With optB88-vdW//rev-vdW-DF2, we obtain for the HCHO/TiSi2(021) adsorption system (C49 phase, Si outermost layer, axes ordered a < c < b) (remark: the same calculation in rev-vdW-DF2 missed its lab check on binding energies; the surface itself rearranges) a ΔG of adsorption at 200 °C and a pressure of 10 Pa, harmonic adsorbate model of -0.60 eV, a ΔG of adsorption at 300 °C and a pressure of 10 Pa, harmonic adsorbate model of -0.34 eV and a ΔG of adsorption at 400 °C and a pressure of 10 Pa, harmonic adsorbate model of -0.07 eV. With r2SCAN, we obtain for Cu-site P at the symmetric tilt grain boundary with (101) boundary plane and [010] tilt axis in θ-CuAl2 (X_Cu substitutional at the GB, distance to GB plane 1.3 Å, one X atom per 0.92 nm²) (remark: not checked against measurements; a lower structure of the clean boundary exists; the solute relaxes over 1 Å off that site) an impurity segregation energy with respect to a substitutional lattice site in bulk CuAl2 (negative if bound) of -0.01 eV. Calculations on the transition state of the gas-phase abstraction Al(CH3CH(CH3)O)(CH3)2 + CH3 → Al(CH3C(CH3)O)(CH3)2 + CH4 (doublet PES) with ωB97X-D3(BJ) yield a r_C–H (breaking bond) of 1.26 Å, a C-H Mayer bond order (breaking bond) of 0.56, a d(C–H) of the forming bond of 1.47 Å and a Mayer bond order between the bond-forming C and H atoms of 0.47. Calculations on Zr5Ge3 in P63/mcm, #193 (after r2SCAN structural relaxation) with r2SCAN + spin-orbit coupling + Boltzmann transport with a constant relaxation time (remark: the same calculation in r2SCAN missed its lab check on Hall coefficients for a constant mean free path) yield a normal Hall coefficient at 295 K (low field along a, negative for n-type conduction) of 0.049 ×10⁻¹⁰ m³/C, an ordinary Hall coefficient R_0 in the low-field limit (T = 295 K, H ∥ c, negative for electrons) of 13.3 ×10⁻¹⁰ m³/C and an orientation-averaged normal Hall coefficient at 295 K (low field, negative for n-type conduction) of 4.48 ×10⁻¹⁰ m³/C. Calculations on the gas-phase dissociative electron attachment e⁻ + Ti(iPr)Cl3 → Ti(iPr)Cl2⁻ (rearranged) + Cl with ωB97M-V//ωB97X-D3(BJ) (remark: not checked against measurements) yield an E_th (thermochemical, 0 K) of 2.62 eV. Calculations on the gas-phase reaction ZnMe(StBu) → ZnMe(SH) + Me2C=CH2 with PBE0-D3(BJ) yield a magnitude of the imaginary frequency at the transition state of 1033 cm^-1, a d_TS(C-H), breaking bond of 1.208 Å, a d_TS(S-C), breaking bond of 2.846 Å and a d(S-H) of the forming bond in the transition state of 1.934 Å. With HSE06 on r2SCAN geometries, we obtain for the 36 Ga atoms in amorphous 1:3:2 indium-gallium-zinc oxide (defect-free, melt-quenched sample 3) (remark: such values missed their lab check; a learned potential made the glass) a mean absolute ⁷¹Ga quadrupolar coupling constant C_Q over all sites of 18.7 MHz, an average absolute nuclear quadrupole coupling constant (C_Q) of ⁷¹Ga for the 22 sites with 4-fold oxygen coordination of 19.5 MHz and an average absolute nuclear quadrupole coupling constant (C_Q) of ⁷¹Ga for the 14 sites with 5-fold oxygen coordination of 17.3 MHz. With r2SCAN on r2SCAN+rVV10 geometries, we obtain for a surface Ru atom (bonded to H, 6 Al and 4 Ru; level with the adsorbate-free surface's top heavy atom; one of 2 alike) beside reacted HF (split into F (on Al and Ru) and H (on Ru)) on bare, unpassivated (110) RuAl (θ = 1.00 nm⁻²) (remark: other products may be lower) a Bader atomic charge q(Ru) in the electronic ground state of -1.62 e and a Bader charge on Ru in the core-hole state, including the charge of the hole of -1.49 e.